Computed values

According to ωB97M-V without VV10//ωB97X-D3(BJ), gaseous TiCl4(OMe2) (name: tetrachloro(dimethyl ether)titanium) (remark: not checked against measurements) has a mean static electronic polarizability of 18.8 Å³. At the ωB97M-V without VV10//ωB97X-D3(BJ) level, gaseous CaF (name: calcium monofluoride) (remark: not checked against measurements) shows a mean static electronic polarizability of 17.5 Å³. At the ωB97M-V without VV10//ωB97X-D3(BJ) level, gaseous SnF3Cl (name: chlorotrifluorotin) (remark: not checked against measurements) shows a mean static electronic polarizability of 7.07 Å³. According to ωB97M-V without VV10//ωB97X-D3(BJ), gaseous Ta(OH)2 (name: dihydroxotantalum) (remark: not checked against measurements; a ground state's spin is unsure) has a mean static electronic polarizability of 10.2 Å³. At the ωB97M-V without VV10//ωB97X-D3(BJ) level, gaseous WO2F (name: fluorodioxotungsten) (remark: not checked against measurements) shows a mean static electronic polarizability of 6.41 Å³.